Simulation summary

Crystal & Space group & Method & Volume [Å³ per atom] \\
\hline
Pt₃Ta₄ & P6/mmm & TPSS & 16.8 \\
AlAu₅Cd & P4/mmm & DFT (PBEsol) & 17.7 \\